Computed values

GaLa2N3 in No. 15 by DFT-r2SCAN -> highest hole effective mass in any crystal direction 3.07 m_0, vertical energy spacing from the valence band edge to the next band below 0.13 eV, minimum energy spacing between the highest and second-highest valence bands near the band edge 0.03 eV, energy separation between the VBM and the opposite-spin valence band edge 0.00 eV